Hf2Zr3S10 in C2/m, sheet, 2 layers / r2SCAN+D3(BJ) / CBM depth below vacuum 5.26 eV
TiHfPb2O6 in Pmm2, orthorhombic, neutral oxygen vacancy defect (Vac_{O}) (next to 1 Hf and 1 Ti), 40-atom host supercell, chemical potentials taken from the elemental phases / DFT (PBE) / defect formation enthalpy ΔHf 4.85 eV
Sn2Ga3Ba in P-3m1, trigonal / SevenNet-0 (machine-learned potential) / S-wave velocity of the polycrystalline material 0.836 km/s / Debye temperature from elastic wave velocities 94.55 K
VO2, (100) slab, with a thickness of about 11 Å / vdW-DF2 / density of states within about 0.2 eV of the Fermi energy 0.410 states/eV per atom / spin polarisation of the electronic states near the Fermi level 98.09 % / maximum atom-resolved spin moment 1.266 μ_B